Simulation summary

Crystal, Symmetry, Theory, Atomic volume [A^3/atom]
In2Cr3O12, P213, r2SCAN meta-GGA, 17.6
CaHg2O2, C2/c, r2SCAN meta-GGA, 18.9